Calculated properties

gaseous Pt(OAc), name: (acetato)platinum / ωB97M-V//ωB97X-D3(BJ) / weight of Pt-centered 6s orbitals in the rearranged anion's excess-electron orbital 50 % / weight of Pt-centered 5d orbitals in the rearranged anion's excess-electron orbital 44 % / r.m.s. radius of the captured electron's orbital in the anion after structural rearrangement 1.6 Å